Mg2HgZnS4 in I-42m was studied in hybrid DFT (HSE06), where its theoretical least direct gap equals 2.79 eV.

Within hybrid DFT (HSE06), ordered Ga<sub>0.5</sub>Al<sub>0.5</sub>N in P3m1, trigonal is found to have a theoretical least direct gap of 4.21 eV.

melilite-type Na<sub>2</sub>LiBe<sub>2</sub>F<sub>7</sub> was studied in hybrid DFT (HSE06), where its theoretical least direct gap equals 9.82 eV.

Ag5In2Cl12 in P-1 was studied in hybrid DFT (HSE06), where its theoretical least direct gap equals 0.61 eV and its theoretical band gap with spin-orbit coupling equals 0.56 eV.